Calculated properties

We ran r2SCAN+rVV10 on the reaction O(surface) + 2 HBr(g) → 2 Br(surface) + H2O(g) on pristine monoclinic HfO2(-111) slab after swapping 1.5 O atoms per nm² for 2 Br atoms each (surface unit cell of 1.31 nm²) (remark: not checked against measurements) and found that its integral reaction energy at this coverage, averaged from zero coverage is -2.38 eV and its mean ΔE_rxn from 0.8 nm⁻² up to this coverage is -2.26 eV.
When the reaction HCl(g) → Cl(surface) + 1/2 H2(g) on 1L-MoS2 after adsorption of 2.9 Cl/nm² (surface unit cell of 1.40 nm²) is calculated with RPBE//r2SCAN+rVV10 (remark: not checked against measurements; a rebuilt layer, which a real surface needn't reach; this coverage is unstable against its neighbours, or a lower structure was missed), the integral reaction energy at this coverage, averaged from zero coverage is 1.67 eV.
When the reaction O(g) → O(surface) on bare Cu(100) following oxygen adsorption, 15.8 × 10¹⁴ cm⁻² O added (surface unit cell of 1.01 nm²) is calculated with rev-vdW-DF2//r2SCAN+rVV10 (remark: r2SCAN+rVV10 missed its lab check; a rebuilt layer, which a real surface needn't reach; r2SCAN+rVV10's magnetism here may be an artefact), the integral reaction energy at this coverage, averaged from zero coverage is -4.51 eV.
When the reaction HBr(g) → HBr(surface, split or whole) on Si(100) slab with HBr uptake of 0.8 molecules per square nanometre, built from the bare p(2×2) surface with buckled dimers (surface unit cell of 1.18 nm²) is calculated with rev-vdW-DF2//r2SCAN+rVV10 (remark: r2SCAN+rVV10 missed its lab check on metals), the integral reaction energy at this coverage, averaged from zero coverage is -2.73 eV.
We ran r2SCAN+rVV10 on the reaction 1/2 O2(g) → O(surface) on bare Al(111) following oxygen adsorption, 10.9 × 10¹⁴ cm⁻² O added (surface unit cell of 0.83 nm²) (remark: this method missed its lab check) and found that its integral reaction energy at this coverage, averaged from zero coverage is -4.99 eV and its mean ΔE_rxn from 7.3 nm⁻² up to this coverage is -5.19 eV.
When the reaction O(surface) + 2 HBr(g) → 2 Br(surface) + H2O(g) on MgO(100), starting from the clean surface, with 0.7 O per nm² each exchanged for 2 Br (surface unit cell of 1.41 nm²) is calculated with RPBE//r2SCAN+rVV10 (remark: not checked against measurements), the integral reaction energy at this coverage, averaged from zero coverage is -0.46 eV.
We ran RPBE//r2SCAN+rVV10 on the reaction 1/2 Cl2(g) → Cl(surface) on bare Ru(0001) following chlorine adsorption, 11.9 × 10¹⁴ cm⁻² Cl added (surface unit cell of 0.76 nm²) (remark: r2SCAN+rVV10 missed its lab check) and found that its integral reaction energy at this coverage, averaged from zero coverage is -1.19 eV and its mean ΔE_rxn from 7.9 nm⁻² up to this coverage is -0.22 eV.
When the reaction N(surface) + 3 HF(g) → 3 F(surface) + NH3(g) on rearranged form of bare β-Si3N4(0001), after replacing 4.0 N per nm² by 3 F each (1.50 nm² cell) is calculated with HSE06//r2SCAN+rVV10 (remark: not checked against measurements; a rebuilt layer, which a real surface needn't reach; its edge-sharing tetrahedra may be unusually reactive), the integral reaction energy at this coverage, averaged from zero coverage is -6.25 eV and the mean ΔE_rxn from 2.7 nm⁻² up to this coverage is -4.22 eV.
When the reaction O(surface) + 2 HBr(g) → 2 Br(surface) + H2O(g) on initially bare monoclinic ZrO2(-111), after replacing 0.8 O per nm² by 2 Br each (1.33 nm² cell) is calculated with RPBE//r2SCAN+rVV10 (remark: not checked against measurements), the integral reaction energy at this coverage, averaged from zero coverage is -1.37 eV.
We ran HSE06//r2SCAN+rVV10 on the reaction HBr(g) → Br(surface) + 1/2 H2(g) on Ge(100) slab with Br surface coverage of 7.8 atoms per square nanometre, built from the bare p(2×2) surface with buckled dimers (surface unit cell of 1.28 nm²) (remark: r2SCAN+rVV10 missed its lab check on metals; a rebuilt layer, which a real surface needn't reach) and found that its integral reaction energy at this coverage, averaged from zero coverage is -0.90 eV.
When the reaction HCl(g) → Cl(surface) + 1/2 H2(g) on initially bare RuAl(110), after adsorbing 16.0 Cl per nm² (1.00 nm² cell) is calculated with r2SCAN+rVV10 (remark: this method missed its lab check; a rebuilt layer, which a real surface needn't reach; r2SCAN+rVV10's magnetism here may be an artefact), the integral reaction energy at this coverage, averaged from zero coverage is -0.97 eV.
We ran RPBE//r2SCAN+rVV10 on the reaction 1/2 H2(g) → H(surface) on 4H-SiC(0001), with one H on each top Si atom, after adsorbing 4.1 H per nm² (0.98 nm² cell) (remark: r2SCAN+rVV10 missed its lab check on metals; a rebuilt layer, which a real surface needn't reach; on the hexagonally stacked one of this polytype's two terraces) and found that its integral reaction energy at this coverage, averaged from zero coverage is 0.39 eV and its mean ΔE_rxn from 2.0 nm⁻² up to this coverage is 0.07 eV.
When the reaction 1/2 Cl2(g) → Cl(surface) on initially bare W(110), after adsorbing 1.2 Cl per nm² (0.85 nm² cell) is calculated with r2SCAN+rVV10 (remark: this method missed its lab check), the integral reaction energy at this coverage, averaged from zero coverage is -3.09 eV.
We ran RPBE//r2SCAN+rVV10 on the reaction 1/2 Cl2(g) → Cl(surface) on bare Ni(111) following chlorine adsorption, 4.8 × 10¹⁴ cm⁻² Cl added (surface unit cell of 0.62 nm²) (remark: r2SCAN+rVV10 missed its lab check; its electronic state is in doubt) and found that its integral reaction energy at this coverage, averaged from zero coverage is -1.70 eV and its mean ΔE_rxn from 1.6 nm⁻² up to this coverage is -1.69 eV.
When the reaction HF(g) → HF(surface, split or whole) on rearranged F-bearing amorphous SiO2 surface at an adsorbed HF coverage of 4.1 nm⁻² (surface unit cell of 1.45 nm²) is calculated with RPA@PBEsol//r2SCAN+rVV10 (remark: not checked against measurements; a rebuilt layer, which a real surface needn't reach; one patch of a glass that a learned potential made), the integral reaction energy at this coverage, averaged from zero coverage is -0.61 eV.
We ran r2SCAN+rVV10 on the reaction 1/2 F2(g) → F(surface) on initially bare Si0.5Ge0.5(100), with buckled dimers (p(2×2)), after adsorbing 13.1 F per nm² (surface unit cell of 1.23 nm²) (remark: this method missed its lab check on metals; a rebuilt layer, which a real surface needn't reach; one random arrangement of the alloy) and found that its integral reaction energy at this coverage, averaged from zero coverage is -4.41 eV and its mean ΔE_rxn from 9.8 nm⁻² up to this coverage is -4.06 eV.
When the reaction NH3(g) → N(surface) + 3/2 H2(g) on bare Ir(111) following nitrogen adsorption, 11.8 × 10¹⁴ cm⁻² N added (surface unit cell of 0.76 nm²) is calculated with RPBE//r2SCAN+rVV10 (remark: r2SCAN+rVV10 missed its lab check), the integral reaction energy at this coverage, averaged from zero coverage is 1.75 eV.
When the reaction O(surface) + F2(g) → 2 F(surface) + 1/2 O2(g) on initially pristine wurtzite-phase ZnO (10-10) after 1 O → 2 F exchange at 0.7 O per nm² (surface unit cell of 1.34 nm²) is calculated with RPBE//r2SCAN+rVV10 (remark: not checked against measurements), the integral reaction energy at this coverage, averaged from zero coverage is -4.40 eV.
When the reaction 1/2 F2(g) → F(surface) on initially bare Mo(100), after adsorbing 10.1 F per nm² (0.79 nm² cell) is calculated with RPBE//r2SCAN+rVV10 (remark: r2SCAN+rVV10 missed its lab check; r2SCAN+rVV10's magnetism here may be an artefact), the integral reaction energy at this coverage, averaged from zero coverage is -3.94 eV and the mean ΔE_rxn from 7.6 nm⁻² up to this coverage is -3.73 eV.
We ran HSE06//r2SCAN+rVV10 on the reaction OH(surface) + HF(g) → F(surface) + H2O(g) on rearranged variant of OH/a-InGaZnO4 after 0.9 F-for-OH substitutions per nm² (surface unit cell of 1.16 nm²) (remark: not checked against measurements; one patch of a glass that a learned potential made) and found that its integral reaction energy at this coverage, averaged from zero coverage is -0.44 eV.
We ran RPBE//r2SCAN+rVV10 on the reaction O(surface) + 2 HCl(g) → 2 Cl(surface) + H2O(g) on initially bare RuO2(110), after replacing 3.4 O per nm² by 2 Cl each (1.18 nm² cell) (remark: not checked against measurements; its electronic state is in doubt) and found that its integral reaction energy at this coverage, averaged from zero coverage is -1.30 eV and its mean ΔE_rxn from 0.9 nm⁻² up to this coverage is -1.20 eV.
We ran RPBE//r2SCAN+rVV10 on the reaction H(g) → H(surface) on clean InP(110) surface after uptake of 4.1 H atoms/nm² (surface unit cell of 1.47 nm²) (remark: r2SCAN+rVV10 missed its lab check on metals) and found that its integral reaction energy at this coverage, averaged from zero coverage is -2.34 eV.
We ran rev-vdW-DF2//r2SCAN+rVV10 on the reaction O(surface) + F2(g) → 2 F(surface) + 1/2 O2(g) on TiO2 (anatase) (101) surface, clean before treatment, with O loss of 7.8 atoms/nm² compensated by 2 F per lost O (surface unit cell of 1.16 nm²) (remark: not checked against measurements; a rebuilt layer, which a real surface needn't reach) and found that its integral reaction energy at this coverage, averaged from zero coverage is -4.11 eV.
We ran HSE06//r2SCAN+rVV10 on the reaction HF(g) → HF(surface, split or whole) on hydroxylated β-Ga2O3(010) (5.8 terminal and 5.8 bridging OH/nm²) after adsorption of 4.4 HF/nm² (surface unit cell of 1.37 nm²) (remark: not checked against measurements) and found that its integral reaction energy at this coverage, averaged from zero coverage is -1.06 eV and its mean ΔE_rxn from 2.9 nm⁻² up to this coverage is -1.11 eV.